Computed values

Crystal	Symmetry	System	Theory	Remark	Result
cubic Ba2ZrTiO6	Fm-3m	hole trapped by its own lattice distortion	r²SCAN	-	E_trap 0.27 eV; trap level above the valence band edge 1.09 eV; distortion energy E_dist 0.82 eV
monoclinic PdGeSeS2	C2/m	electron self-trapping	r²SCAN+rVV10	no self-trapped carrier was found	E_trap 0.00 eV
rhombohedral ScIn(BO3)2	R-3	hole trapped by its own lattice distortion	r²SCAN	-	E_trap 0.54 eV; trap level above the valence band edge 1.71 eV; distortion energy E_dist 1.17 eV
hafnon (HfSiO4)	-	electron self-trapping	r²SCAN	-	E_trap 0.55 eV; energy level below the conduction band minimum 1.33 eV; distortion energy E_dist 0.78 eV; barrier height for site-to-site hopping 0.21 eV
YAG (Y3Al5O12)	Ia-3d	hole trapped by its own lattice distortion	r²SCAN	-	E_trap 0.69 eV; trap level above the valence band edge 2.21 eV; distortion energy E_dist 1.52 eV; barrier height for site-to-site hopping 0.05 eV
rhombohedral K3MnCrO8	R3m	hole trapped by its own lattice distortion	r²SCAN	-	E_trap 0.41 eV; trap level above the valence band edge 1.05 eV; distortion energy E_dist 0.64 eV; barrier height for site-to-site hopping 0.19 eV
tetragonal ThOSe	P4/nmm	electron self-trapping	r²SCAN	no self-trapped carrier was found	E_trap 0.00 eV
triclinic Ba(PF6)F	P-1	hole trapped by its own lattice distortion	r²SCAN	-	E_trap 1.88 eV; trap level above the valence band edge 4.74 eV; distortion energy E_dist 2.86 eV
double perovskite Ba2InTaO6	-	hole trapped by its own lattice distortion	r²SCAN	-	E_trap 0.40 eV; trap level above the valence band edge 1.43 eV; distortion energy E_dist 1.03 eV; barrier height for site-to-site hopping 0.14 eV
tetragonal CuBS2	I-42d	electron self-trapping	r²SCAN	no self-trapped carrier was found	E_trap 0.00 eV
tetragonal Ag2MgSiTe4	I-42m	electron self-trapping	r²SCAN+rVV10	no self-trapped carrier was found	E_trap 0.00 eV
zinc-blende GaP	F-43m	self-trapped hole	r²SCAN	no self-trapped carrier was found	E_trap 0.00 eV